Simulation summary

1. BaSrNBr (R3m): PBEsol (remark: without LO-TO splitting) highest-frequency Γ mode without LO–TO splitting 365 cm-1